First-principles data

MgMn2Hg2Te5 [Cm] (spin polarisation off) was studied in r²SCAN, where its energy relative to the ferromagnetic start equals 2976 meV per Mn atom.
Mn6Ge2P [P-62m] (spin polarisation off) was studied in PBEsol, where its energy relative to the ferromagnetic start equals 199.6 meV per Mn atom.
MnPd2Al4 [R-3m] (AFM stacking of FM (10-10) layers) was studied in HISS (remark: doubtful: it includes the strain energy of another functional's geometry), where its energy relative to the ferromagnetic start equals 116.0 meV per Mn atom.
MgMnSn [P4/nmm] (spin polarisation off) was studied in r²SCAN (remark: doubtful: it includes the strain energy of another functional's geometry), where its energy relative to the ferromagnetic start equals 1307 meV per Mn atom.
ordered MnPd2Si0.5Ge0.5 [Amm2] (AFM stacking of FM (100) layers) was studied in r²SCAN (remark: doubtful: it includes the strain energy of another functional's geometry), where its energy relative to the ferromagnetic start equals 31.09 meV per Mn atom.
Within LDA, MnGeSe4 [P2/m] (spin polarisation off) (remark: doubtful: it includes the strain energy of another functional's geometry) is found to have an energy relative to the ferromagnetic start of 333.3 meV per Mn atom.
Mn3ZnC2 [P63/mmc] (spins alternating (11-20) planes) was studied in AM05 (remark: doubtful: it includes the strain energy of another functional's geometry), where its energy relative to the ferromagnetic start equals 104.9 meV per Mn atom.
ordered MnSe0.2Te0.8 [I-4m2] (spin polarisation off) was studied in LDA (remark: doubtful: it includes the strain energy of another functional's geometry), where its energy relative to the ferromagnetic start equals 241.8 meV per Mn atom.
Within LDA, Li2GaMnSe4 [P2/m] (AFM stacking of FM (001) layers) (remark: doubtful: it includes the strain energy of another functional's geometry) is found to have an energy relative to the ferromagnetic start of 32.37 meV per Mn atom.
Within AM05, MnGe [P6/mmm] (AFM stacking of FM (0001) layers) (remark: doubtful: it includes the strain energy of another functional's geometry) is found to have an energy relative to the ferromagnetic start of 23.01 meV per Mn atom.
Within r²SCAN, BaMnCO3F2 [P6_3/m] (spin polarisation off) is found to have an energy relative to the ferromagnetic start of 4023 meV per Mn atom.
Within LDA, Mn3Al2B2 [Cmmm] (spin polarisation off) (remark: doubtful: it includes the strain energy of another functional's geometry) is found to have an energy relative to the ferromagnetic start of 17.46 meV per Mn atom.
ordered Hf0.8Zr0.2Mn [P4/mmm] (AFM stacking of FM (110) layers) was studied in r²SCAN (remark: doubtful: it includes the strain energy of another functional's geometry), where its energy relative to the ferromagnetic start equals 47.80 meV per Mn atom.
Within N12, Cd4MnS4Se [I-4] (AFM stacking of FM (101) layers) (remark: doubtful: it includes the strain energy of another functional's geometry) is found to have an energy relative to the ferromagnetic start of -5.40 meV per Mn atom.
MnGaAl3 [Imma] (spin polarisation off) was studied in LDA (remark: doubtful: it includes the strain energy of another functional's geometry), where its energy relative to the ferromagnetic start equals -2.27 meV per Mn atom.
Within r2SCAN-L, MnPd8 [I4/mmm] (spin polarisation off) (remark: doubtful: it includes the strain energy of another functional's geometry) is found to have an energy relative to the ferromagnetic start of 2106 meV per Mn atom.
Within LDA, Mn3GeSn2 [P6/mmm] (spins alternating (0001) planes) (remark: doubtful: it includes the strain energy of another functional's geometry) is found to have an energy relative to the ferromagnetic start of 35.86 meV per Mn atom.
MnB2GeO6 [R-3] (spin polarisation off) was studied in r²SCAN, where its energy relative to the ferromagnetic start equals 3201 meV per Mn atom.
Ta2MnS2Se4 [P3m1] (spin polarisation off) was studied in vdW-DF (remark: doubtful: it includes the strain energy of another functional's geometry), where its energy relative to the ferromagnetic start equals 502.4 meV per Mn atom.
MnF3 [Pm-3m] (spins alternating (111) planes) was studied in vdW-DF-cx (remark: doubtful: it includes the strain energy of another functional's geometry), where its energy relative to the ferromagnetic start equals 364.6 meV per Mn atom.
Within BEEF-vdW, HfMn2Ga5 [I4/mmm] (spins alternating (100) planes) (remark: doubtful: it includes the strain energy of another functional's geometry) is found to have an energy relative to the ferromagnetic start of 212.2 meV per Mn atom.
Within LDA+U, MnPdPtO6 [P-31c] (spins alternating (0001) planes) (remark: doubtful: it includes the strain energy of another functional's geometry) is found to have an energy relative to the ferromagnetic start of 1.36 meV per Mn atom.
Mg2MnIBr5 [Cm] (AFM stacking of FM (010) layers) was studied in MS0 (remark: doubtful: it includes the strain energy of another functional's geometry), where its energy relative to the ferromagnetic start equals -4.30 meV per Mn atom.
Mn2PdAl3 [P4/mmm] (spin polarisation off) was studied in MS-PBEl (remark: doubtful: it includes the strain energy of another functional's geometry), where its energy relative to the ferromagnetic start equals 544.7 meV per Mn atom.
Within BEEF-vdW, Mn2Ga3 [P-3m1] (spins alternating (11-20) planes) (remark: doubtful: it includes the strain energy of another functional's geometry) is found to have an energy relative to the ferromagnetic start of 95.30 meV per Mn atom.
Within PBEsol+SOC, Sc2MnTeO8 [Cmmm] (AFM stacking of FM (001) layers) (remark: doubtful: it includes the strain energy of another functional's geometry) is found to have an energy relative to the ferromagnetic start of -1.63 meV per Mn atom.
Within r²SCAN, Mn2Ga2Si [P-3m1] (spin polarisation off) (remark: doubtful: it includes the strain energy of another functional's geometry) is found to have an energy relative to the ferromagnetic start of 617.0 meV per Mn atom.
Within LAK, Mn2Ga2S5 [P-3m1] (spin polarisation off) (remark: doubtful: it includes the strain energy of another functional's geometry) is found to have an energy relative to the ferromagnetic start of 2907 meV per Mn atom.
Within rVV10, BaMn2Ge2 [I4/mmm] (spins alternating (100) planes) (remark: doubtful: it includes the strain energy of another functional's geometry) is found to have an energy relative to the ferromagnetic start of -3.70 meV per Mn atom.
Within PBEsol, Hf6MnAsP [P-6] (no spin) (remark: doubtful) is found to have an energy relative to the ferromagnetic start of 21.98 meV per Mn atom.
ZnMn2SnO6 [R3] (no spin) was studied in r2SCAN+rVV10 (remark: doubtful: it includes the strain energy of another functional's geometry), where its energy relative to the ferromagnetic start equals 2064 meV per Mn atom.
Within HSE06, Mn2Hf2CSi2 [I4/mmm] (no spin) (remark: doubtful: it includes the strain energy of another functional's geometry) is found to have an energy relative to the ferromagnetic start of 510.9 meV per Mn atom.